First-principles data

| Crystal | Symmetry | Case | Method | Remark | Result | experiment |
|---|---|---|---|---|---|---|
| ZnCr2Te4 | Fd-3m | Zn_Cr^{×} center, 28-atom cell, from the pure elements | SevenNet-l3i5 (machine-learned potential) | - | formation enthalpy 0.3 eV | - |
| Hf2AlN MAX phase | P63/mmc | - | OFR2 | doubtful: it includes the strain energy of another functional's geometry | ΔH_f -1.2 eV atom⁻¹ | - |
| RhNi3 | Pmmn | - | r2SCAN | - | ΔH_f 0.0 eV atom⁻¹ | - |
| Ag3CuIn4Te8 | P-4 | Ge_In center (site 2 of 3), 1 in 8 | HSE06 | doubtful: it includes the strain energy of another functional's geometry | substitution energy E_sub 1.7 eV | - |
| Ga6AlAs7 | R3 | V_As^{×} center (site 1 of 3), 42-atom cell, from the pure elements | HSE06 | doubtful: it includes the strain energy of another functional's geometry | formation enthalpy 4.1 eV | - |
| Ga2STe2 | Imm2 | (100) surface, 8.2 Å film | PBEsol | - | CBM depth below vacuum 4.1 eV | - |
| ZrAuZn4 | P6/mmm | V_Zn^{×} center, 36-atom cell | r2SCAN | - | average outward relaxation of the first-neighbor shell around the defect -0.398 Å; largest atomic shift in the host crystal 1.494 Å | - |
| TiTaW (11-20) | P3m1 | 11.3 Å film | HSE12s | - | work function φ 4.8 eV | - |
| Y4PtIn3 | - | (110)-cut slab, about 10 Å thick (on the ordered crystal's own axes), with Lu for the outermost Y | vdW-DF2 | - | work function φ 4.0 eV | - |
| Pb3SnS3Se (11-20) | R3m | 8.4 Å film | HSE06 | - | E_surf 0.2 J/m² | - |
| In2GaP2Sb (100) | I-4m2 | 10.5 Å film | PBEsol | - | calculated E_g (direct) 0.434 eV | - |
| Ag2Zn8Ga | C2/m | (001) surface, 12.7 Å film | HSE06 | - | calculated energy band gap 0.0 eV | - |
| Sr2TiTaO6 | Fm-3m | V_Sr^{×} center, 30-atom cell | PBEsol | - | DOS within ~0.4 eV of E_F 0.159 states/eV per atom | - |
| ordered Ta0.25Nb0.75P | Cm | - | RPA@r2SCAN | - | E_mix (ref. TaP and NbP, both Cmcm) 2.053 meV atom⁻¹ | - |
| Mn3Al4 | I4/mmm | - | r2SCAN | doubtful: the cells may be in different spin or electronic states, so their differences needn't come from the stated change | DOS within ~0.4 eV of E_F 0.545 states/eV per atom; spin polarisation of the electronic states near the Fermi level 7.42 % | - |
| ordered Mg0.5Hg0.5S (11-20) | R-3m | 3.9 Å film | r2SCAN | - | E_surf 0.2 J/m² | - |
| Hf2NbIr9 | P-3m1 | - | r2SCAN | - | ΔH_f -0.8 eV atom⁻¹ | - |
| Cu2O (101) | P43212 | 7.0 Å film | HSE06 | doubtful: the cells may differ in a second way, such as a distortion that only some of them made, so their differences needn't come from the stated change | CBM depth below vacuum 4.1 eV | Cu2O (Pn-3m): electron affinity 3.1 eV (approximate value) |
| CsRbPtC2 (11-20) | P3m1 | 8.2 Å film | HSE12 | - | calculated energy band gap 1.3 eV | - |
| Ru12Al2Ga | I4/m | - | SOGGA | - | DOS within ~0.4 eV of E_F 1.142 states/eV per atom; E_mix (ref. Ru4Ga and Ru4Al, both I4/m) -1.139 meV atom⁻¹ | - |
| Y2Cr2CoAl | C2/m | - | PBEsol | - | mass per unit volume 6.206 g/cc; avg. NN distance r_NN 2.641 Å; cell parameter a 9.169 Å; lattice constant b 4.840 Å; lattice constant c 5.388 Å; conventional unit-cell parameter β 124.6 degrees | - |
| NiTi (010) | Pnma | 8.1 Å film | r2SCAN+rVV10 | - | DOS within ~0.2 eV of E_F 1.026 states/eV per atom | - |
| PdIn6 | P4/mmm | In_i^{×} center, 28-atom cell | MS-B86bl | - | DOS within ~0.4 eV of E_F 0.439 states/eV per atom | - |
| VMo8 | I4/mmm | neutral V-on-Mo antisite (next to 8 Mo), 27-atom cell, Mo-rich | r2SCAN | - | formation enthalpy 0.0 eV | - |